an isolated pair of neutral Ca and Hg atoms, lowest electronic state found, relative to the separate atoms | scalar-relativistic ωB97M-V (remark: not checked against measurements) | interaction energy at a separation of 0.3 Å 9123.7 eV | interaction energy at a separation of 0.35 Å 6135.6 eV | interaction energy at a separation of 0.4 Å 4234.4 eV | interaction energy at a separation of 0.45 Å 2997.4 eV | interaction energy at a separation of 0.5 Å 2180.6 eV | interaction energy at a separation of 0.6 Å 1233.3 eV
two-atom system of uncharged Sr and Te in free space, lowest-energy state found, with respect to the isolated atoms | scalar-relativistic CCSD(T) (remark: not checked against measurements) | interaction energy at a separation of 2.6 Å -2.079 eV
two-atom system of uncharged Sc and Rh in free space, lowest-energy state found, with respect to the isolated atoms | scalar-relativistic LDA (remark: not checked against measurements) | interaction energy at a separation of 0.25 Å 9757.6 eV | interaction energy at a separation of 0.3 Å 6498.7 eV | interaction energy at a separation of 0.35 Å 4360.6 eV | interaction energy at a separation of 0.4 Å 3037.7 eV | interaction energy at a separation of 0.45 Å 2184.9 eV | interaction energy at a separation of 0.5 Å 1609.0 eV
two-atom system of uncharged In and Hf in free space, lowest-energy state found, with respect to the isolated atoms | scalar-relativistic PBE0 (remark: not checked against measurements; lacks spin-orbit coupling, which matters here) | interaction energy at a separation of 1.8 Å 10.13 eV | interaction energy at a separation of 2 Å 3.953 eV | interaction energy at a separation of 2.2 Å 0.951 eV | interaction energy at a separation of 2.4 Å -0.581 eV | interaction energy at a separation of 2.6 Å -1.285 eV
two-atom system of uncharged O and Zr in free space, lowest-energy state found, with respect to the isolated atoms | scalar-relativistic CCSD(T) (remark: not checked against measurements) | interaction energy at a separation of 0.3 Å 2585.6 eV | interaction energy at a separation of 0.35 Å 1758.0 eV | interaction energy at a separation of 0.4 Å 1237.2 eV | interaction energy at a separation of 0.45 Å 898.6 eV | interaction energy at a separation of 0.5 Å 669.4 eV | interaction energy at a separation of 0.6 Å 384.3 eV
two-atom system of uncharged Na and La in free space, lowest-energy state found, with respect to the isolated atoms | scalar-relativistic LDA (remark: not checked against measurements) | interaction energy at a separation of 1.1 Å 69.27 eV | interaction energy at a separation of 1.2 Å 49.14 eV | interaction energy at a separation of 1.3 Å 35.37 eV | interaction energy at a separation of 1.4 Å 25.50 eV | interaction energy at a separation of 1.5 Å 18.37 eV | interaction energy at a separation of 1.6 Å 13.00 eV
an isolated pair of neutral Kr and Cs atoms, lowest electronic state found, relative to the separate atoms | scalar-relativistic Hartree-Fock (remark: not checked against measurements) | interaction energy at a separation of 0.3 Å 11445.4 eV | interaction energy at a separation of 0.35 Å 7822.8 eV | interaction energy at a separation of 0.4 Å 5380.8 eV | interaction energy at a separation of 0.45 Å 3829.4 eV | interaction energy at a separation of 0.5 Å 2828.1 eV | interaction energy at a separation of 0.6 Å 1655.4 eV
two-atom system of uncharged He and V in free space, lowest-energy state found, with respect to the isolated atoms | scalar-relativistic ωB97M-V (remark: not checked against measurements) | interaction energy at a separation of 0.6 Å 75.34 eV | interaction energy at a separation of 0.7 Å 47.46 eV | interaction energy at a separation of 0.8 Å 30.57 eV | interaction energy at a separation of 0.9 Å 19.67 eV | interaction energy at a separation of 1 Å 12.52 eV | interaction energy at a separation of 1.1 Å 7.878 eV
two-atom system of uncharged S and Pt in free space, lowest-energy state found, with respect to the isolated atoms | scalar-relativistic PBE0 (remark: not checked against measurements; lacks spin-orbit coupling, which matters here) | interaction energy at a separation of 1.6 Å 1.611 eV | interaction energy at a separation of 1.8 Å -3.073 eV | interaction energy at a separation of 2 Å -4.218 eV
two-atom system of uncharged Be and Re in free space, lowest-energy state found, with respect to the isolated atoms | scalar-relativistic r2SCAN (remark: not checked against measurements; lacks spin-orbit coupling, which matters here) | interaction energy at a separation of 1.3 Å 8.728 eV | interaction energy at a separation of 1.4 Å 5.182 eV | interaction energy at a separation of 1.5 Å 2.772 eV | interaction energy at a separation of 1.6 Å 1.158 eV | interaction energy at a separation of 1.8 Å -0.466 eV | interaction energy at a separation of 2 Å -0.994 eV
two-atom system of uncharged Cd and Re in free space, lowest-energy state found, with respect to the isolated atoms | scalar-relativistic CCSD(T) (remark: not checked against measurements; lacks spin-orbit coupling, which matters here; less sure, as one determinant describes the pair poorly) | interaction energy at a separation of 2.4 Å 1.155 eV
an isolated pair of neutral Cd and Tl atoms, lowest electronic state found, relative to the separate atoms | scalar-relativistic Hartree-Fock (remark: not checked against measurements) | interaction energy at a separation of 0.9 Å 523.6 eV | interaction energy at a separation of 1 Å 336.3 eV | interaction energy at a separation of 1.1 Å 220.7 eV
two-atom system of uncharged He and Ga in free space, lowest-energy state found, with respect to the isolated atoms | scalar-relativistic PBE0 (remark: not checked against measurements) | interaction energy at a separation of 0.07 Å 7600.2 eV | interaction energy at a separation of 0.1 Å 4460.8 eV | interaction energy at a separation of 0.125 Å 3119.8 eV | interaction energy at a separation of 0.15 Å 2281.1 eV | interaction energy at a separation of 0.2 Å 1313.1 eV | interaction energy at a separation of 0.25 Å 806.8 eV
two-atom system of uncharged Na and Fe in free space, lowest-energy state found, with respect to the isolated atoms | scalar-relativistic r2SCAN (remark: not checked against measurements) | interaction energy at a separation of 0.15 Å 9826.5 eV | interaction energy at a separation of 0.2 Å 5588.3 eV | interaction energy at a separation of 0.25 Å 3511.6 eV | interaction energy at a separation of 0.3 Å 2379.3 eV | interaction energy at a separation of 0.35 Å 1621.7 eV | interaction energy at a separation of 0.4 Å 1115.0 eV
two-atom system of uncharged Br and Mo in free space, lowest-energy state found, with respect to the isolated atoms | scalar-relativistic ωB97M-V (remark: not checked against measurements) | interaction energy at a separation of 0.3 Å 9214.8 eV | interaction energy at a separation of 0.35 Å 6142.9 eV | interaction energy at a separation of 0.4 Å 4288.5 eV | interaction energy at a separation of 0.45 Å 3123.8 eV | interaction energy at a separation of 0.5 Å 2245.9 eV | interaction energy at a separation of 0.6 Å 1201.9 eV
two-atom system of uncharged Li and V in free space, lowest-energy state found, with respect to the isolated atoms | scalar-relativistic LDA (remark: not checked against measurements) | interaction energy at a separation of 2.2 Å -1.192 eV
two-atom system of uncharged Hg and Pb in free space, lowest-energy state found, with respect to the isolated atoms | scalar-relativistic r2SCAN (remark: not checked against measurements; lacks spin-orbit coupling, which matters here) | interaction energy at a separation of 1.2 Å 176.7 eV | interaction energy at a separation of 1.3 Å 116.3 eV | interaction energy at a separation of 1.4 Å 76.10 eV | interaction energy at a separation of 1.5 Å 49.62 eV | interaction energy at a separation of 1.6 Å 32.29 eV | interaction energy at a separation of 1.8 Å 13.41 eV
two-atom system of uncharged Ca and Se in free space, lowest-energy state found, with respect to the isolated atoms | scalar-relativistic LDA (remark: not checked against measurements) | interaction energy at a separation of 2 Å -2.531 eV | interaction energy at a separation of 2.2 Å -3.960 eV
an isolated pair of neutral Ga and Ru atoms, lowest electronic state found, relative to the separate atoms | scalar-relativistic ωB97M-V (remark: not checked against measurements) | interaction energy at a separation of 0.7 Å 612.1 eV | interaction energy at a separation of 0.8 Å 365.4 eV | interaction energy at a separation of 0.9 Å 227.1 eV | interaction energy at a separation of 1 Å 143.3 eV | interaction energy at a separation of 1.1 Å 90.73 eV | interaction energy at a separation of 1.2 Å 57.58 eV
two-atom system of uncharged P and Pb in free space, lowest-energy state found, with respect to the isolated atoms | scalar-relativistic ωB97M-V (remark: not checked against measurements) | interaction energy at a separation of 0.3 Å 7294.5 eV | interaction energy at a separation of 0.35 Å 4932.4 eV | interaction energy at a separation of 0.4 Å 3444.6 eV | interaction energy at a separation of 0.45 Å 2458.1 eV | interaction energy at a separation of 0.5 Å 1793.2 eV | interaction energy at a separation of 0.6 Å 1018.7 eV
an isolated pair of neutral Co and La atoms, lowest electronic state found, relative to the separate atoms | scalar-relativistic r2SCAN (remark: not checked against measurements; r2SCAN's free Co atom has a configuration that isn't the lowest in CCSD(T); r2SCAN's free La atom has a configuration that isn't the lowest in CCSD(T)) | interaction energy at a separation of 1 Å 132.5 eV | interaction energy at a separation of 1.1 Å 76.94 eV | interaction energy at a separation of 1.2 Å 44.32 eV | interaction energy at a separation of 1.3 Å 24.62 eV | interaction energy at a separation of 1.4 Å 12.50 eV | interaction energy at a separation of 1.5 Å 5.061 eV
two-atom system of uncharged Cr and Co in free space, lowest-energy state found, with respect to the isolated atoms | scalar-relativistic LDA (remark: not checked against measurements) | interaction energy at a separation of 0.2 Å 11762.8 eV | interaction energy at a separation of 0.25 Å 7124.7 eV | interaction energy at a separation of 0.3 Å 4566.4 eV | interaction energy at a separation of 0.35 Å 3089.6 eV | interaction energy at a separation of 0.4 Å 2188.0 eV | interaction energy at a separation of 0.45 Å 1561.4 eV
an isolated pair of neutral Ga and Ge atoms, lowest electronic state found, relative to the separate atoms | scalar-relativistic PBE0 (remark: not checked against measurements) | interaction energy at a separation of 2 Å -1.072 eV | interaction energy at a separation of 2.2 Å -2.077 eV
an isolated pair of neutral Fe and As atoms, lowest electronic state found, relative to the separate atoms | scalar-relativistic MP2 (remark: not checked against measurements) | interaction energy at a separation of 0.4 Å 2707.0 eV | interaction energy at a separation of 0.45 Å 1878.4 eV | interaction energy at a separation of 0.5 Å 1347.3 eV | interaction energy at a separation of 0.6 Å 756.8 eV | interaction energy at a separation of 0.7 Å 452.5 eV | interaction energy at a separation of 0.8 Å 274.4 eV